the Ca-In-Sn compound Ca3In3Sn2 (Cmcm) was studied in PET-OMat-S (machine-learned potential), where its shear modulus (Hill average) equals 11.51 GPa, its Young's modulus (Hill average) equals 31.19 GPa, its Poisson's ratio (Hill average) equals 0.355, its longitudinal speed of sound in a polycrystal equals 3.197 km/s, its transverse speed of sound in a polycrystal equals 1.515 km/s and its elastic Debye temperature equals 165.0 K.
Within PBEsol, AcCuF6 (R-3m) is found to have a shear modulus (Hill average) of 43.39 GPa, a Young's modulus (Hill average) of 114.6 GPa, an elastic constant C11 of 156.0 GPa, an elastic constant C12 of 78.50 GPa, an elastic constant C13 of 69.31 GPa and an elastic constant C33 of 219.5 GPa.
NbI3Br (C2/m) was studied in rVV10, where its shear modulus (Hill average) equals 9.52 GPa, its Young's modulus (Hill average) equals 24.64 GPa, its highest zone-centre vibration of the computed cell equals 250.9 cm⁻¹ and its Poisson's ratio (Hill average) equals 0.294.
the Ta-Co-Ga compound TaCo4Ga3 (I4/mmm) was studied in PET-OMat-S (machine-learned potential), where its shear modulus (Hill average) equals 73.00 GPa, its Young's modulus (Hill average) equals 191.5 GPa, its elastic constant C11 equals 287.4 GPa, its elastic constant C12 equals 80.99 GPa, its elastic constant C13 equals 140.4 GPa and its elastic constant C33 equals 225.6 GPa.
Within PET-OMat-S (machine-learned potential), the Mg-Zr-Sc-Sn compound MgZrSc5Sn (Amm2) is found to have a shear modulus (Hill average) of 36.05 GPa, a Young's modulus (Hill average) of 90.30 GPa, a highest zone-centre vibration of the computed cell of 241.1 cm⁻¹, an energy of mixing from MgZr6Sn and MgSc6Sn in the P-6m2 structure of 9.484 meV/atom, a Poisson's ratio (Hill average) of 0.253 and a longitudinal speed of sound in a polycrystal of 5.146 km/s.
Within PET-OMAD-S (machine-learned potential), indium gallium aluminum antimonide (InGaAl6Sb8) (Cm) is found to have a shear modulus (Hill average) of 25.63 GPa, a Young's modulus (Hill average) of 65.84 GPa, a highest zone-centre vibration of the computed cell of 320.5 cm⁻¹, an energy of mixing from InAl3Sb4 and GaAl3Sb4 in the P3m1 structure of -0.365 meV/atom, a Poisson's ratio (Hill average) of 0.284 and a Vickers hardness (empirical estimate) of 3.871 GPa.
Within EAM (force field), the Ni-Fe-Co-Pt compound Ni6Fe4CoPt (P1) is found to have a shear modulus (Hill average) of 56.28 GPa, a Young's modulus (Hill average) of 151.7 GPa, a highest zone-centre vibration of the computed cell of 309.9 cm⁻¹, an energy of mixing from Ni3Fe2Co and Ni3Fe2Pt in the Cm structure of 0.875 meV/atom, a Poisson's ratio (Hill average) of 0.348 and a longitudinal speed of sound in a polycrystal of 4.857 km/s.
manganese iron cobalt germanide (Mn6Fe3Co2Ge) (Cmmm) was studied in PET-OMat-S (machine-learned potential), where its shear modulus (Hill average) equals 84.26 GPa, its Young's modulus (Hill average) equals 207.9 GPa, its highest zone-centre vibration of the computed cell equals 303.2 cm⁻¹, its energy of mixing from Mn6Co5Ge and Mn6Fe5Ge in the Cmmm structure equals -1.934 meV/atom, its Poisson's ratio (Hill average) equals 0.234 and its longitudinal speed of sound in a polycrystal equals 5.465 km/s.